DFT results

Compound, Space group, System, Functional, Remark, Result
Ni5In, Cmmm, -, HSE06, doubtful: it includes the strain energy of another functional's geometry, heat of formation -0.1 eV atom⁻¹
SrTeO4, C2/c, "neutral Sr antisite on the Te site (Sr_Te), pure-element reservoirs, 24-atom supercell", r²SCAN, doubtful: two programs disagree under PBEsol, formation enthalpy 2.9 eV
Y8As3PS4, R-3m, "neutral As antisite on the S site (As_S) (site 1 of 2), periodic cell with 32 atoms", optPBE-vdW, -, density of states within about 0.4 eV of the Fermi energy 0.311 states/eV per atom
La2Ir4AsP3, P-4m2, "Si substituting for As, 1 in 4", r²SCAN, -, ΔE_sub -0.7 eV
CsRb3K2As2, P3m1, -, PBEsol, -, density of states within about 0.4 eV of the Fermi energy 0.751 states/eV per atom
Mg4La2PdPt, Amm2, -, SOGGA, -, density of states within about 0.4 eV of the Fermi energy 0.571 states/eV per atom; ΔE_mix vs. Cmcm Mg2LaPd and Cmcm Mg2LaPt 0.481 meV/atom
RbFeS2, Immm, "Mn at the Fe position (Mn_Fe), 1/8 substitution", PBEsol, -, ΔE_sub -0.3 eV
ordered In0.75Al0.25As, I-42m, "neutral In vacancy (V_In) (site 1 of 2), periodic cell with 40 atoms", r²SCAN, -, calculated maximum bandgap in the neighbourhood of the Fermi energy 0.716 eV; calculated energy gap between occupied and unoccupied states 0.000 eV
Mn2Cr3GaS8, R-3m, "Cu at the Mn position (Cu_Mn), 1/4 substitution", r²SCAN, "doubtful: the moment doesn't fit the electron count, so bands are partly filled on this k-mesh", total spin moment per cell 3.168 μB; largest local spin magnetic moment μ_spin 4.205 μB
Sn4BiTe5, I4/m, "Se at the Te position (Se_Te) (next to 1 Bi and 5 Sn), 1/15 substitution", r²SCAN, -, a 10.06 Å; cell length c 6.382 Å; mean dopant–neighbour distance over the 6 closest atoms 3.091 Å; per-atom volume change ΔV/V_0 -0.808 %
Mg4Sc3Ag, P4/mmm, -, SOGGA, -, calculated band gap 0.0 eV
VNi2Al3, P4/mmm, -, rMS-RPBEl, -, calculated band gap 0.0 eV
(100)-oriented MnGa3 surface, P42/mnm, 15.4 Å thick film, PBEsol, -, mean nearest-neighbor separation 2.396 Å; film thickness (nucleus to nucleus) 13.79 Å; shortest interatomic distance 2.240 Å
CaZrSi2O7, C2, -, RS-DDH, -, calculated maximum bandgap in the neighbourhood of the Fermi energy 7.760 eV; calculated energy gap between occupied and unoccupied states 7.760 eV
VSn2S6, R-3, "free-standing 2D crystal, 1L", rVV10, doubtful, work function φ 6.4 eV
SbSe2, -, "neutral Sb vacancy (V_Sb) in a sheet, periodic cell with 48 atoms", r²SCAN, -, work function φ 5.4 eV